When PPt$_5$Sn (P4/mmm, tetragonal) is calculated with r2SCAN meta-GGA, the lightness (L*) is 78, the CIELAB red-green coordinate a* is -2, the CIELAB b* is -2 and the C* value in CIELAB color space is 3.
We ran r2SCAN meta-GGA on V2Mn (Cmcm) and found that its lightness (L*) is 80, its CIELAB red-green coordinate a* is 1, its CIELAB b* is 2 and its C* value in CIELAB color space is 2.
When MgNi4Au (F-43m) is calculated with r2SCAN meta-GGA, the lightness (L*) is 81, the CIELAB red-green coordinate a* is 2, the CIELAB b* is 3 and the C* value in CIELAB color space is 4.
When H$_4$NiRa (Cmcm, orthorhombic) is calculated with r2SCAN meta-GGA, the lightness (L*) is 61, the CIELAB red-green coordinate a* is 0.00, the CIELAB b* is -2 and the C* value in CIELAB color space is 2.
We ran r²SCAN+rVV10 on ScTe2 (C2/m) and found that its lightness (L*) is 73, its CIELAB red-green coordinate a* is 0.00, its CIELAB b* is -2 and its C* value in CIELAB color space is 2.
When InSn$_3$ (Immm, orthorhombic) is calculated with r2SCAN meta-GGA, the lightness (L*) is 94, the CIELAB red-green coordinate a* is -1, the CIELAB b* is -1 and the C* value in CIELAB color space is 1.
We ran r2SCAN meta-GGA on AlHf$_3$Zn$_3$ (Imm2, orthorhombic) and found that its lightness (L*) is 73, its CIELAB red-green coordinate a* is 1, its CIELAB b* is 1 and its C* value in CIELAB color space is 2.
When Ti4CuSi4 (C2/m) is calculated with r2SCAN meta-GGA, the lightness (L*) is 75, the CIELAB red-green coordinate a* is 0.00, the CIELAB b* is 5 and the C* value in CIELAB color space is 5.
When Ni$_2$PtSi$_2$ (P4/mbm, tetragonal) is calculated with r2SCAN meta-GGA, the lightness (L*) is 75, the CIELAB red-green coordinate a* is -1, the CIELAB b* is 2 and the C* value in CIELAB color space is 3.
We ran r2SCAN meta-GGA on AuHfN (Pmmn, orthorhombic) and found that its lightness (L*) is 70, its CIELAB red-green coordinate a* is 6, its CIELAB b* is 9 and its C* value in CIELAB color space is 11.
When LaRh2In (P4/mmm) is calculated with r2SCAN meta-GGA, the lightness (L*) is 75, the CIELAB red-green coordinate a* is 2, the CIELAB b* is 8 and the C* value in CIELAB color space is 8.
We ran r2SCAN meta-GGA on Zr8C3N2 (C2/m) and found that its lightness (L*) is 75, its CIELAB red-green coordinate a* is 1, its CIELAB b* is 9 and its C* value in CIELAB color space is 9.
When CRu$_6$Zr$_2$ (Fm-3m, cubic) is calculated with r2SCAN meta-GGA, the lightness (L*) is 75, the CIELAB red-green coordinate a* is 3, the CIELAB b* is -3 and the C* value in CIELAB color space is 4.
We ran r2SCAN meta-GGA on Au$_2$RhZn$_4$ (I4/mmm, tetragonal) and found that its lightness (L*) is 87, its CIELAB red-green coordinate a* is 5, its CIELAB b* is 12 and its C* value in CIELAB color space is 13.
We ran r2SCAN meta-GGA on ordered CaIr$_2$Ge$_{0.5}$Si$_{1.5}$ (P-4m2, tetragonal) and found that its lightness (L*) is 79, its CIELAB red-green coordinate a* is 2, its CIELAB b* is 6 and its C* value in CIELAB color space is 6.
We ran r2SCAN meta-GGA on Pd5Cu4Al (P4/mmm) and found that its lightness (L*) is 83, its CIELAB red-green coordinate a* is 1, its CIELAB b* is 5 and its C* value in CIELAB color space is 6.
We ran r2SCAN meta-GGA on La$_2$Pt$_2$Zn$_3$ (C2/m, monoclinic) and found that its lightness (L*) is 79, its CIELAB red-green coordinate a* is 0.00, its CIELAB b* is 5 and its C* value in CIELAB color space is 5.
We ran r2SCAN meta-GGA on AgSe2 (Pa-3) and found that its lightness (L*) is 52, its CIELAB red-green coordinate a* is -8, its CIELAB b* is -10 and its C* value in CIELAB color space is 13.
When BaPd$_2$Zn (R-3m, rhombohedral) is calculated with r2SCAN meta-GGA, the lightness (L*) is 72, the CIELAB red-green coordinate a* is 2, the CIELAB b* is 4 and the C* value in CIELAB color space is 4.
When CaCuGa (C2/m) is calculated with r2SCAN meta-GGA, the lightness (L*) is 82, the CIELAB red-green coordinate a* is 1, the CIELAB b* is 4 and the C* value in CIELAB color space is 4.
We ran r2SCAN meta-GGA on Co$_2$RuZr$_8$ (C2/m, monoclinic) and found that its lightness (L*) is 80, its CIELAB red-green coordinate a* is 0.00, its CIELAB b* is 1 and its C* value in CIELAB color space is 1.
When AgAuCuZn$_3$ (P2$_1$/m, monoclinic) is calculated with r2SCAN meta-GGA, the lightness (L*) is 90, the CIELAB red-green coordinate a* is 1, the CIELAB b* is 6 and the C* value in CIELAB color space is 7.
When BiCa$_2$Pd$_9$ (P4/mmm, tetragonal) is calculated with r2SCAN meta-GGA, the lightness (L*) is 79, the CIELAB red-green coordinate a* is -1, the CIELAB b* is 0.00 and the C* value in CIELAB color space is 1.
When Cu$_2$GaRu (P4/mmm, tetragonal) is calculated with r2SCAN meta-GGA, the lightness (L*) is 78, the CIELAB red-green coordinate a* is 1, the CIELAB b* is 8 and the C* value in CIELAB color space is 8.